Simulation summary

amorphous sp²-bonded BN by r2SCAN+rVV10 (remark: the glass is a bond-switching model) -> mass density, ρ 2.14 g/cm3
wurtzite GaN with B on 4.17% of the cation sites, (0001) film at +2% biaxial strain, one quasi-random Ga46B2N48 cell by r2SCAN+rVV10 -> theoretical density 5.935 g/cm3, effective polar phonon frequency (⊥ c) 528 cm-1, effective polar phonon frequency along c 525 cm-1
La- and Ta-codoped o-HfO2 (Pca2₁), La at 6.25% and Ta at 6.25% of the cation sublattice, (001) film at 0% biaxial strain, one quasi-random Hf28La2Ta2O64 cell by r2SCAN+rVV10 -> theoretical density 10.239 g/cm3, effective polar vibrational mode frequency 295 cm-1
wurtzite GaN with Li on 4.17% of the cation sites and Si on 8.33% of the cation sites, stress-free, one quasi-random Ga42Si4Li2N48 cell by r2SCAN+rVV10 -> theoretical density 5.814 g/cm3, effective polar phonon frequency (⊥ c) 561 cm-1, effective polar phonon frequency along c 538 cm-1